Simulation summary

LaBiAl2O6 in I-42m by DFT-PBEsol -> effective mass of electrons 0.29 m_e
LuKSeTe in Pmm2, No. 25 by PW91 -> effective mass of electrons 0.41 m_e
Hf2S3Se in P3m1, No. 156, +3% equibiaxial strain in (0001), other strain components zero by DFT-PBE -> effective mass of electrons 0.70 m_e
zirconium titanate (ZrTiO4) in Cmmm, No. 65, under biaxial strain of +1% in the (001) plane by DFT-PBE (remark: doubtful) -> effective mass of electrons 0.93 m_e
SnMgS2 in P4/nmm, No. 129, under 6 GPa by r2SCAN+rVV10 -> effective mass of electrons 0.42 m_e
ZnHgS2 in P63mc, No. 186, under 1.5 GPa by DFT-r2SCAN -> effective mass of electrons 0.11 m_e
2H-silver gallium oxide by PBE+D3 -> effective mass of electrons 0.30 m_e
Sn2S3Se in Imm2, No. 44, uniaxially strained by -2.4% along [100] by vdW-DF -> effective mass of electrons 0.40 m_e
Al5InAs2Sb4 in P3m1, No. 156 by DFT-r2SCAN -> effective mass of electrons 0.10 m_e
delafossite CuScO2 in R-3m, No. 166, under 4.5 GPa by DFT-PBEsol -> effective mass of electrons 0.62 m_e
TiZnCdSe4 in I-4, No. 82, under biaxial strain of +3% in the (001) plane by DFT-PBEsol -> effective mass of electrons 0.80 m_e
NaInPI in R3m by DFT-PBE -> effective mass of electrons 0.37 m_e
In4P3As in Amm2, No. 38 by DFT-PBEsol (remark: doubtful: the gap is so narrow that the bands may be inverted) -> effective mass of electrons 0.02 m_e
Zr2ZnMgO6 in R3, No. 146 by mBJ -> effective mass of electrons 1.64 m_e
Y2ZrSiO7 in Cm by DFT-PBE -> effective mass of electrons 0.51 m_e
LaYAl2S6 in R32 by vdW-DF-cx -> effective mass of electrons 0.78 m_e
In2Ge4O11 in P-1, No. 2 by rev-vdW-DF2 -> effective mass of electrons 0.31 m_e
Sn3HfO8 in P2/m, No. 10 by DFT-PBE -> effective mass of electrons 0.24 m_e
AlLuLa2O6 in Pm, No. 6 by DFT-PBEsol -> effective mass of electrons 0.56 m_e
Ga4TeSe3 in P3m1, No. 156, under 1 GPa by PBE+D3(BJ) -> effective mass of electrons 0.08 m_e
wurtzite MgO in P63mc, at 3 GPa by WC -> effective mass of electrons 0.35 m_e
AlGa2InSb4 in R3m, No. 160 by DFT-r2SCAN (remark: doubtful: the gap is so narrow that the bands may be inverted) -> effective mass of electrons 0.03 m_e
ZrHf3O8 in P-4m2, No. 115, under biaxial strain of +0.8% in the (110) plane by DFT-PBE -> effective mass of electrons 1.01 m_e
Si3As4 in P-43m, No. 215 by DFT (LDA) -> effective mass of electrons 0.27 m_e